1. InSnBr3 (space group R-3), (10-10) surface, 8.9 Å film: GGA-PBEsol ionization energy 5.48 eV
2. Ca2AuCu3Ge4 (space group P-4m2), neutral Cu_{Ge} center (site 3 of 3), 30-atom cell, from the pure elements: r2SCAN+SOC (remark: doubtful: it includes the strain energy of another functional's geometry) formation energy E_f 1.22 eV
3. (0001) V3Se4 surface (space group P63/m), 5.0 Å film: GGA-PBEsol surface energy 0.94 J/m2
4. (0 1 0) CoNiCu4 surface (space group Cm), 4.9 Å film: HSE near-Fermi-level density of states (DOS, window half-width ≈ 0.2 eV) 0.277 states/eV per atom, spin polarisation of the electronic states near the Fermi level -2.33 %, maximum local spin moment 1.990 Bohr magnetons
5. RuRh3Al8 (space group Immm): BEEF-vdW (remark: doubtful: the cell and its end members may not have kept one structure) ΔE_mix vs. I4/mmm RuAl2 and I4/mmm RhAl2 15.13 meV atom⁻¹
6. MnNiF6 (space group R-3): GGA-PBEsol elastic stiffness constant C44 58.32 GPa, maximum local spin moment 2.582 Bohr magnetons, Voigt-Reuss-Hill Poisson ratio ν_VRH 0.108, longitudinal sound velocity vl (polycrystalline) 4.652 km s⁻¹, transverse wave speed cT in a polycrystalline solid 3.083 km s⁻¹, Debye temperature from elastic wave velocities 444.4 K
7. NbO (niobium monoxide) (space group Pm-3m), Sc_{Nb} center, 1 in 12: r²SCAN substitution energy E_sub -1.64 eV
8. Ta2AlO6 (space group P42/mnm), (100) surface, 9.3 Å film: HSE03 ionization energy 5.35 eV
9. NbCoAl (space group Amm2), neutral Al-on-Co antisite (site 2 of 3), 36-atom cell: GGA-PBEsol near-Fermi-level density of states (DOS, window half-width ≈ 0.4 eV) 0.870 states/eV per atom
10. Hf3Rh2CuGaAl2 (space group Amm2): DFT-LDA (remark: doubtful: it includes the strain energy of another functional's geometry) E_f -0.72 eV per atom
11. SnSi5C6 (space group P-4m2), Bi_{Sn} center, 1 in 4: r²SCAN substitution energy E_sub 3.40 eV
12. (0 1 0) Bi3InSe6 surface (space group P21/m), 6.2 Å film: N12 ionization energy 5.21 eV